| crystal | space group | case | functional | remark | result | experimental value |
|---|---|---|---|---|---|---|
| ordered Hf1.5Zr1.5N2 | C2/m | - | PET-OMAD-S (machine-learned potential) | - | volume 13.9 Å³/atom | - |
| beta-AlCo | - | - | DFT (PBE) | - | density of states within about 0.2 eV of the Fermi level 0.440 states/eV per atom; mean Fermi velocity 3.130 10⁵ m/s | - |
| TaIr2WO8 | Cmm2 | - | DFT (PBEsol) | - | formation energy -1.64 eV/atom | - |
| ordered Sn1.5Ge0.5SiN4 | Pm | +1% equibiaxial strain in (100) | DFT (PBE) | - | longest distance from N to its first shell of neighbours 2.091 Å; strain normal to the (100) plane -0.747 % | - |
| SnAuSc2 | F-43m | - | PET-MAD-S 1.6 (machine-learned potential) | without LO-TO splitting | highest zone-center phonon 188 cm-1 | - |
| Ge2V2Te5 | P-3m1 | -1.5% equibiaxial strain in (0001) | DFT-LDA | - | density of states within about 0.2 eV of the Fermi level 0.899 states/eV per atom; spin polarisation near the Fermi level 95.60 %; largest spin moment on one atom 2.523 μB | - |
| OsK2F5Br | I4mm | - | DFT (PBE) | doubtful | mean distance from the F site to its first shell of neighbours 1.962 Å | - |
| ordered Cd0.25Mg0.25Zn0.5Se | P-42m | +0.8% equibiaxial strain in (110) | DFT (PBEsol) | - | hole mass (harmonic mean over directions) 0.253 m_e | - |
| GaSe | - | ultrathin sheet, -1.2% equibiaxial in-plane strain | DFT (PBEsol) | - | lowest optical phonon at the zone centre (negative if imaginary) 53.95 cm⁻¹ | - |
| MgIr2Al | Fm-3m | - | PW91 | - | density of states within about 0.2 eV of the Fermi level 0.279 states/eV per atom; mean Fermi velocity 9.520 10⁵ m/s | - |
| Sn2VS6 | P-3m1 | - | DFT-LDA | - | volume 19.7 Å³/atom | - |
| alpha-BeSO4 | - | - | r2SCAN meta-GGA | - | shear modulus (Hill average) 36.68 GPa; Young's modulus (Hill average) 82.26 GPa; elastic constant C11 88.54 GPa; elastic constant C12 -22.07 GPa; elastic constant C13 29.56 GPa | - |
| AlSb | F-43m | - | TASK | - | computed smallest direct gap 2.946 eV | smallest direct gap 2.22 eV (300 K, optical) |
| CoZnO2 | R-3m | started as R-3m | DFT (PBE) | - | density of states within about 0.2 eV of the Fermi level 0.643 states/eV per atom; mean Fermi velocity 1.403 10⁵ m/s; spin polarisation near the Fermi level -99.57 %; largest spin moment on one atom 2.534 μB | - |
| SnAlLi5Ag | R3m | ε_[0001] = -1.6%, uniaxial | DFT (PBEsol) | - | density of states within about 0.2 eV of the Fermi level 0.322 states/eV per atom; energy relative to the unstrained cell 1.411 meV/atom; uniaxial stress, positive in tension -1.552 GPa | - |
| Ag4TeO5 | P-1 | - | DFT (PBE) | doubtful: so small a gap may close between the k-points | computed band gap 0.04 eV | - |
| NbHf2TiO8 | Pmmm | - | DFT-LDA | doubtful: the smearing may have much effect on the result | largest spin moment on one atom 0.000 μB | - |
| MnNa2O3 | C2/m | - | r2SCAN meta-GGA | not the ground state | volume 10.2 Å³/atom | - |
| hexagonal-diamond Ge | P63/mmc | +2.4% biaxial strain in the (0001) plane, other dimensions held | GFN1-xTB (tight binding) | - | energy relative to the unstrained cell 13.53 meV/atom; mean in-plane stress, positive in tension 3.496 GPa | - |
| high quartz (SiO2) | - | - | Tersoff (force field) | - | lowest optical phonon at the zone centre (negative if imaginary) -116.0 cm⁻¹ | - |
| ordered Hf0.5Zr0.5Cl4 | P-1 | -3.6% equibiaxial strain in (100) | PBE+D3(BJ) | - | longest distance from Cl to its first shell of neighbours 2.663 Å; strain normal to the (100) plane 4.657 % | - |
| ordered CsBr0.5I0.5 | P4/mmm | - | PET-OMAD-S (machine-learned potential) | without LO-TO splitting | highest zone-center phonon 76 cm-1 | - |
| Cu2InAlO4 | C2/m | - | DFT (PBEsol) | - | lattice constant a 11.50 Å; lattice constant b 3.047 Å; lattice constant c 5.409 Å; density 5.893 g/cm³; mean distance to the nearest neighbour 1.884 Å; β of the conventional cell 98.25 ° | - |
| Nb3V2CN4 | Immm | - | DFT (PBEsol) | - | computed band gap 0.00 eV | - |
| TaScBa2O6 | Pmm2 | ε_[100] = -1.5%, uniaxial | MACE-MPA-0 (machine-learned potential) | - | energy relative to the unstrained cell 2.576 meV/atom; uniaxial stress, positive in tension -3.837 GPa | - |
| ordered Hf0.5Zr0.5 | P-6m2 | - | r2SCAN meta-GGA | - | density of states within about 0.2 eV of the Fermi level 0.758 states/eV per atom; mean Fermi velocity 3.712 10⁵ m/s | - |
| ordered Ba0.5Sr0.5ZrO3 | P4/mmm | - | PET-OMat-S (machine-learned potential) | - | energy relative to the Amm2 order 2.150 meV/atom | - |
| Fe3Eu4B6 | R-3m | - | PBE+U | - | magnetic moment 1.74 μB/atom | - |
| ordered Sn0.5Ge0.5C6 | R3m | - | GFN1-xTB (tight binding) | - | density of states within about 0.4 eV of the Fermi level 0.224 states/eV per atom; shear modulus (Hill average) 180.2 GPa; Young's modulus (Hill average) 459.0 GPa; elastic constant C11 715.9 GPa; elastic constant C12 182.1 GPa; elastic constant C13 133.1 GPa | - |
| ordered Si0.75Ge0.25 | P-4m2 | - | GFN1-xTB (tight binding) | - | volume 22.6 Å³/atom | - |
| Co2Ir | I4/mmm | - | PW91 | - | magnetic moment 0.00 μB/atom | - |
| SnInAg9Sb | P4mm | ε_[110] = +2.4%, uniaxial | SevenNet-l3i5 (machine-learned potential) | - | energy relative to the unstrained cell 0.909 meV/atom; uniaxial stress, positive in tension 0.595 GPa | - |